First-principles data

When CH$_3$CCC(CH$_3$)O* on Mo(110) is calculated with detailed balance with unit sticking on r2SCAN+rVV10//rev-vdW-DF2 (remark: the same calculation in rev-vdW-DF2 missed its lab check on binding energies), the log10 of the desorption rate constant in s⁻¹ (200 °C) is -37.0, the log10 of the desorption rate constant in s⁻¹ (300 °C) is -27.0 and the log10 of the desorption rate constant in s⁻¹ (400 °C) is -20.0.
When O$_2$ adsorbed on the N/Ti-terminated TiN(100) surface is calculated with detailed balance with unit sticking on rev-vdW-DF2 (remark: this method missed its lab check on binding energies), the log10 of the desorption rate constant in s⁻¹ (200 °C) is -14.8, the log10 of the desorption rate constant in s⁻¹ (300 °C) is -9.3 and the log10 of the desorption rate constant in s⁻¹ (400 °C) is -5.5.
We ran detailed balance with unit sticking on rev-vdW-DF2 on Ir(CH$_2$CHCH$_2$)(CO)$_3$* on Ir(211) (remark: this method missed its lab check on binding energies; some starts fell apart, so it may be short-lived) and found that its log10 of the desorption rate constant in s⁻¹ (200 °C) is -22.3, its log10 of the desorption rate constant in s⁻¹ (300 °C) is -15.0 and its log10 of the desorption rate constant in s⁻¹ (400 °C) is -9.8.
When SiCl3N(C(CH3)(NCH3))(CH3) adsorbed on Ru/Si-terminated CsCl-type RuSi(110) is calculated with detailed balance with unit sticking on r2SCAN+rVV10//rev-vdW-DF2 (remark: the same calculation in rev-vdW-DF2 missed its lab check on binding energies; an adsorbed state has a lower form, perhaps behind a barrier; a lower, chelated state may have been missed), the log10 of the desorption rate constant in s⁻¹ (200 °C) is 11.2, the log10 of the desorption rate constant in s⁻¹ (300 °C) is 12.5 and the log10 of the desorption rate constant in s⁻¹ (400 °C) is 13.5.
When CH$_3$I adsorbed on the Al/Sc-terminated Al$_3$Sc(111) surface is calculated with detailed balance with unit sticking on optB88-vdW//rev-vdW-DF2 (remark: the same calculation in rev-vdW-DF2 missed its lab check on binding energies), the log10 of the desorption rate constant in s⁻¹ (200 °C) is 7.0, the log10 of the desorption rate constant in s⁻¹ (300 °C) is 8.3 and the log10 of the desorption rate constant in s⁻¹ (400 °C) is 9.2.
We ran detailed balance with unit sticking on optB88-vdW//rev-vdW-DF2 on Si$_2$Cl$_6$ surface species on a CoSi$_2$(111) slab with silicon termination (remark: the same calculation in rev-vdW-DF2 missed its lab check on binding energies) and found that its log10 of the desorption rate constant in s⁻¹ (200 °C) is 10.8, its log10 of the desorption rate constant in s⁻¹ (300 °C) is 11.8 and its log10 of the desorption rate constant in s⁻¹ (400 °C) is 12.5.
We ran detailed balance with unit sticking on RPBE//rev-vdW-DF2 on RuCl2(CO)3 adsorbed on Ru(0001) (remark: the same calculation in rev-vdW-DF2 missed its lab check on binding energies; some starts fell apart, so it may be short-lived) and found that its log10 of the desorption rate constant in s⁻¹ (200 °C) is -10.6, its log10 of the desorption rate constant in s⁻¹ (300 °C) is -5.7 and its log10 of the desorption rate constant in s⁻¹ (400 °C) is -2.3.
We ran detailed balance with unit sticking on RPBE//rev-vdW-DF2 on atomic Cl on W(110) (remark: the same calculation in rev-vdW-DF2 missed its lab check on binding energies) and found that its log10 of the desorption rate constant in s⁻¹ (200 °C) is -24.2, its log10 of the desorption rate constant in s⁻¹ (300 °C) is -17.4 and its log10 of the desorption rate constant in s⁻¹ (400 °C) is -12.7.
When HCN* on the Si-terminated hexagonal MoSi$_2$(10$\bar{1}$1) surface is calculated with detailed balance with unit sticking on RPBE//rev-vdW-DF2 (remark: the same calculation in rev-vdW-DF2 missed its lab check on binding energies), the log10 of the desorption rate constant in s⁻¹ (200 °C) is 6.0, the log10 of the desorption rate constant in s⁻¹ (300 °C) is 8.0 and the log10 of the desorption rate constant in s⁻¹ (400 °C) is 9.4.
When Al(CH3CH(CH2)CH3)2Cp adsorbed on Al-terminated γ-TiAl(110) is calculated with detailed balance with unit sticking on rev-vdW-DF2 (remark: this method missed its lab check on binding energies; some starts fell apart, so it may be short-lived), the log10 of the desorption rate constant in s⁻¹ (200 °C) is 10.8, the log10 of the desorption rate constant in s⁻¹ (300 °C) is 12.3 and the log10 of the desorption rate constant in s⁻¹ (400 °C) is 13.3.
We ran detailed balance with unit sticking on rev-vdW-DF2 on AlH(CH$_3$)Cl surface species on an Al$_3$Ti(110) slab with aluminum termination (remark: this method missed its lab check on binding energies; some starts fell apart, so it may be short-lived) and found that its log10 of the desorption rate constant in s⁻¹ (200 °C) is -0.9, its log10 of the desorption rate constant in s⁻¹ (300 °C) is 2.3 and its log10 of the desorption rate constant in s⁻¹ (400 °C) is 4.5.
We ran detailed balance with unit sticking on optB88-vdW//rev-vdW-DF2 on CH$_3$CH(CH$_3$)NCHCHNH adsorbed on the Ni/Si-terminated NiSi(111) surface (remark: the same calculation in rev-vdW-DF2 missed its lab check on binding energies; the surface itself rearranges) and found that its log10 of the desorption rate constant in s⁻¹ (200 °C) is -16.9, its log10 of the desorption rate constant in s⁻¹ (300 °C) is -10.4 and its log10 of the desorption rate constant in s⁻¹ (400 °C) is -5.9.
When CH3C(CH3)NCCH adsorbed on Co/Si-terminated CoSi(100) is calculated with detailed balance with unit sticking on optB88-vdW//rev-vdW-DF2 (remark: the same calculation in rev-vdW-DF2 missed its lab check on binding energies), the log10 of the desorption rate constant in s⁻¹ (200 °C) is -7.0, the log10 of the desorption rate constant in s⁻¹ (300 °C) is -2.3 and the log10 of the desorption rate constant in s⁻¹ (400 °C) is 0.9.
We ran detailed balance with unit sticking on r2SCAN+rVV10//rev-vdW-DF2 on Ti(N(CH3)2)3Cp adsorbed on Si-terminated C54-TiSi2(111) (remark: the same calculation in rev-vdW-DF2 missed its lab check on binding energies) and found that its log10 of the desorption rate constant in s⁻¹ (200 °C) is 7.0, its log10 of the desorption rate constant in s⁻¹ (300 °C) is 9.3 and its log10 of the desorption rate constant in s⁻¹ (400 °C) is 10.8.
We ran detailed balance with unit sticking on r2SCAN+rVV10//rev-vdW-DF2 on RhCp(CO)2 adsorbed on Rh(111) (remark: the same calculation in rev-vdW-DF2 missed its lab check on binding energies; the slab's lower magnetic state isn't used) and found that its log10 of the desorption rate constant in s⁻¹ (200 °C) is -20.1, its log10 of the desorption rate constant in s⁻¹ (300 °C) is -13.5 and its log10 of the desorption rate constant in s⁻¹ (400 °C) is -8.9.
When SiBr3CH3 adsorbed on Si-terminated TaSi2(10-12) is calculated with detailed balance with unit sticking on optB88-vdW//rev-vdW-DF2 (remark: the same calculation in rev-vdW-DF2 missed its lab check on binding energies), the log10 of the desorption rate constant in s⁻¹ (200 °C) is 10.7, the log10 of the desorption rate constant in s⁻¹ (300 °C) is 11.7 and the log10 of the desorption rate constant in s⁻¹ (400 °C) is 12.4.